First-principles data

Q: What does PBE+D3(BJ) give for AsF5 (I4/m) (+0.8% biaxial strain in the (001) plane) (remark: doubtful)?
A: The lattice constant a is 6.586 Å.

Task: estimate the DFT (PBEsol) result for alpha′-Ag3In (remark: without LO-TO splitting).
Answer: highest zone-center phonon frequency 158 cm-1

Q: What does DFT (r2SCAN) give for AsGa6N3P2 (No. 156) (-1.2% (0001) biaxial strain)?
A: The volume is 15.7 Å³/atom.

Q: What does PET-OMat-S (machine-learned potential) give for ordered Ga0.6Al0.4As0.6Sb0.4 (No. 119) (+1.5% strain applied along the [110] axis)?
A: The volume is 26.4 Å³/atom.

Q: What does rev-vdW-DF2 give for NbSe2Te2W (No. 156) (+0.8% (0001) biaxial strain)?
A: The strain normal to the (0001) plane is -0.405 %.

Task: estimate the DFT (PBE) result for ordered Mg0.25Cd0.75S0.5Te0.5 (No. 156) (at the lattice parameters of MgZn3S2Te2).
Answer: computed smallest direct gap 0.436 eV

Task: estimate the DFT-LDA result for CuPt-ordered GaAlAs2 (R3m) (+3% uniaxial strain along [1-100]).
Answer: computed band gap 0.59 eV

Task: estimate the HSE06@PBE result for a 2D form of ordered Mo0.5W0.5Te2 (biaxially strained in plane by +1.5%).
Answer: computed smallest direct gap 1.586 eV

Q: What does SevenNet-l3i5 (machine-learned potential) give for Ag5NiSn2 (Pmm2) (+6.75% shear strain between [001] and [010])?
A: The energy relative to the unstrained cell is 3.934 meV/atom and the shear stress is 1.033 GPa.

Task: estimate the PBE+D3(BJ) result for ordered W0.75Mo0.25S0.5Se1.5 (No. 156) (+0.8% (0001) biaxial strain).
Answer: lattice constant a 3.273 Å, lattice constant c 25.14 Å, density 8.438 g/cm³, mean distance to the nearest neighbour 2.498 Å, shortest distance from Mo to its first shell of neighbours 2.420 Å and longest distance from Mo to its first shell of neighbours 2.534 Å

Task: estimate the GLLB-SC result for C9Ge5SiSn3 (No. 157) (+1% (0001) biaxial strain).
Answer: hole mass (harmonic mean over directions) 0.374 m_e

Q: What does PET-OMat-S (machine-learned potential) give for ClCo2P (No. 115)?
A: The elastic constant C44 is 31.47 GPa, the Poisson's ratio (Hill average) is 0.334, the longitudinal speed of sound in a polycrystal is 4.704 km/s, the transverse speed of sound in a polycrystal is 2.348 km/s and the elastic Debye temperature is 319.9 K.

Task: estimate the PBE+D3(BJ) result for HgPSe3 (No. 12) (-1% (001) biaxial strain).
Answer: lattice constant a 6.540 Å, lattice constant b 11.24 Å, lattice constant c 7.077 Å, density 6.292 g/cm³, mean distance to the nearest neighbour 2.319 Å and shortest distance from Se to its first shell of neighbours 2.195 Å
As measured, unstrained HgPSe3 (monoclinic, C2/c) has a density of 6.05 g/cm³ (directly measured, not X-ray).

Task: estimate the PET-OMAD-S (machine-learned potential) result for TaNbS2Se2 (P3m1) (remark: doubtful: it includes the strain energy of another functional's geometry).
Answer: formation energy -0.99 eV/atom

Q: What does GFN1-xTB (tight binding) give for Mo3NbS8 (P-6m2) (remark: doubtful: it relaxed to a cell whose proportions differ from the given one's by over 8%)?
A: The volume is 17.4 Å³/atom.

Q: What does DFT (PBEsol) give for Sr2HfTiO6 (Amm2)?
A: The volume is 13.0 Å³/atom.